1. Fr2ThF6 (space group Immm): DFT (r2SCAN) formation energy from the elements -3.8 eV atom⁻¹
2. Ti$_{3}$WNi$_{2}$ (space group No. 123): DFT (r2SCAN) Ti 3d projected DOS at the Fermi level (states/eV per Ti atom) 1.14, W 5d projected DOS at the Fermi level (states/eV per W atom) 0.65, Ni 3d projected DOS at the Fermi level (states/eV per Ni atom) 0.71